Calculated properties

TiMg [R-3m] / PET-OMat-S (machine-learned potential) / volume: 19.1 Å³/atom